Task: estimate the r2SCAN with a full core hole result for an O atom (neighbours Zn at 1.84 Å (which has 3 O), Zn at 1.90 Å (4 O), In at 2.07 Å (6 O)) in a-InGaZnO₄ (low density, 4.75 g/cc) (undefected host, quenched structure no. 3, broadening width 1 eV, energies corrected to reproduce the experimental peak in ZnO) (remark: not checked against measurements; a learned potential made the glass).
Answer: peak cross-section of the O K-edge absorption (1st of 3 peaks) 1.15 Mb, peak cross-section of the O K-edge absorption (2nd of 3 peaks) 0.71 Mb and peak cross-section of the O K-edge absorption (3rd of 3 peaks) 0.60 Mb